r2SCAN, against HSE06's band edges gives Mg replacing Ga (MgGa) in Sr3Ga2O6 [I4/mmm] a defect's acceptor level, above the valence-band top of 0.60 eV and a defect's deepest level, from the nearer band edge of 0.60 eV.

HSE06 gives Ba3GeCl2 [Immm] a calculated band gap of 0.00 eV.

HSE06 predicts that YAgS2 [R3m] has a volume of 23.9 Å³/atom.

HSEsol gives Ca7Ag16CuSe16 [Cm] a volume of 22.3 Å³/atom.

r2SCAN gives HfNi12Ga3 [P4/mmm] an energy of the cheapest swap of two unlike atoms of 0.16 eV.

r2SCAN gives the (211) surface of C15 ZrFe2 [Fd-3m] a surface energy of 2.45 J/m2.

r2SCAN+rVV10 gives In2AlSb3 [I-4m2] a volume of 32.7 Å³/atom.

r2SCAN predicts that Ta5Ga2C3 [R-3m] has a net moment of 0.00 μB/atom.